First-principles data

- MgZn3S2TeSe [Pm]: PBEsol (remark: doubtful) mean electronic relative permittivity 6.547, long-wavelength refractive index (mean over directions) 2.559
- CaZrO3 [Cmcm], (010) surface, 15.5 Å film: r2SCAN+D3(BJ) calculated band gap 2.15 eV
- TaW3Mo [Fmm2]: HSE06 density of states within about 0.4 eV of the Fermi level 0.345 states/eV per atom
- Pd7SnP2Te2 [I4/mmm], As substituting for Te, 1 in 4: r2SCAN substitution energy 0.62 eV
- NaMgAsO4 [I-4], As-site Ge, 1 out of 5: r2SCAN lattice constant a 5.224 Å, lattice constant c 7.841 Å, mean distance from the doped site to its 4 nearest neighbours 1.747 Å, change in volume per atom 1.101 %
- InGa2Al3Sb4P2 [P1]: PET-OMAD-S+D3(BJ) (machine-learned potential) volume 25.5 Å³ per atom
- TiMoAl4, slab cut parallel to the (001) plane, ~12 Å thick ({001} of the parent tetragonal lattice): MS1 density of states within about 0.2 eV of the Fermi level 0.506 states/eV per atom, largest spin moment on one atom 0.356 μB
- Ti6Ga2P [P-62m], Ti-site Hf (12-fold site), 1 out of 18: PBEsol density of states within about 0.4 eV of the Fermi level 0.965 states/eV per atom
- AgNCO [P2_1/m], N-site Se, 1 out of 12: RS-DDH calculated widest gap near the Fermi level 2.595 eV, calculated gap between filled and empty levels 2.386 eV, net spin moment of the cell 1 μB, largest spin moment on one atom 0.207 μB
- AsP, As-site Ge in a sheet, 25% Ge-doped: PBEsol (remark: doubtful) work function 4.98 eV
- SrIrCoO6 [P312]: LDA density of states within about 0.2 eV of the Fermi level 0.796 states/eV per atom
- InAlSe3 [R3m]: LDA lowest optical phonon at the zone centre (negative if imaginary) 35.88 cm⁻¹